Calculated properties

CH$_{3}$CH(CH$_{3}$)OH* → CH$_{3}$CH(CH$_{3}$)O* + H* on Rh(111) precovered with 3.0 PF$_{3}$/nm², surface cell area 1.01 nm²
functional: harmonic transition-state theory on optB88-vdW//rev-vdW-DF2
remark: the same calculation in rev-vdW-DF2 missed its lab check on clean surfaces' barriers; any barrier to entering the layer is left out; may be too fast, as any rise to the separated fragments isn't counted
log10 of the reaction probability per collision from the gas (300 °C, if the layer doesn't block it): -0.8

non-crystalline In–Ga–Zn oxide with [In]:[Ga]:[Zn] = 3:1:1, Ga atom (bonded to 4 O; 3.30 Å from the defect) at an O vacancy (charge +2; the missing O was bonded to 1 In, 1 Ga and 1 Zn; nearest metals In at 2.1 Å, Ga at 2.1 Å, Zn at 2.4 Å, In at 3.2 Å and Ga at 3.3 Å)
functional: DFT (r2SCAN)
remark: such values missed their lab check; a learned potential made the glass
quadrupole coupling C_Q of ⁷¹Ga: 14.7 MHz
field-gradient asymmetry η: 0.73

vitreous La$_{2}$Si$_{2}$O$_{7}$, one H2O molecule
functional: PBE0-D3(BJ) on r2SCAN+rVV10 geometries
remark: not checked against measurements; a learned potential made the glass; for the intact gas, which may also react with the glass; in some cells what the saddle joins is unconfirmed, or the barrier is only a lower bound for its path, or a lower path may be missing
barrier to permeation (highest point of the easiest path through the glass, relative to the free gas, median over 5 cells): 0.79 eV

the aqueous cleavage of the Si-O bond of SiF3-OGa(OH)2(H2O) (a cluster model of a silicate of Ga) by acid hydrolysis with H3O⁺, 3 further explicit waters, etchant at 1 mol/L, associative path
functional: ωB97M-V/SMD//B3LYP-D4
remark: this method missed its lab check; the metal has fewer neighbors than in many solids, so may react far more easily than its film; the metal may hold too few waters; forms with a further bridge, which can be much lower, were left out
gas-phase electronic part of the Gibbs energy barrier at 25 °C: 115.4 kJ/mol
continuum solvation part of the Gibbs energy barrier at 25 °C: -72.8 kJ/mol
zero-point part of the Gibbs energy barrier at 25 °C: -9.0 kJ/mol
thermal enthalpy part of the Gibbs energy barrier at 25 °C: -1.8 kJ/mol
entropic (-TΔS) part of the Gibbs energy barrier at 25 °C: 2.7 kJ/mol

MgO (magnesia), point defect $\mathrm{Cr_{Mg}}$, charge state 0, 4 unpaired spins, defect concentration 1e20 cm⁻³
functional: r2SCAN + T-matrix and Boltzmann transport
remark: this method missed its lab check; leaves out scattering by the defect's spin or reorientation; may not be converged in the phonon mesh
reduction of the lattice thermal conductivity at 300 K: 24 %
added thermal resistivity at 300 K: 5.8 m K/kW

vitreous Ta$_{3}$N$_{5}$, one He atom, at rest in the lowest-energy site of one cell, centered 2.37 Å from the nearest atom of the pristine glass, shortest contact He–N 2.45 Å
functional: r2SCAN+rVV10
remark: a learned potential made the glass
Bader charge of He: -0.03 e
largest displacement of an atom of the glass: 0.09 Å
strain energy of the glass: 0.02 eV

reactant-side complex (gas-phase ligand exchange, HfH$_{3}$I + AlH$_{3}$ → HfH$_{4}$ + AlH$_{2}$I), singlet state
functional: PW6B95-D3(BJ)//ωB97X-D3(BJ)
remark: not checked against measurements
enthalpy at 298 K relative to the separated reactants: -189.6 kJ/mol

orthorhombic Si$_{2}$CN$_{4}$ (silicon carbodiimide nitride) (space group Aea2), point defect $\mathrm{La_{Si}}$
functional: r2SCAN with HSE06 band edges + a polaron self-interaction correction
remark: the carriers may be the host's own; less sure for a partly filled d or f shell; the host's gap may be too narrow; this method missed its lab check
transition level above valence band (0/-1): 1.65 eV
transition level below conduction band (0/-1): 4.12 eV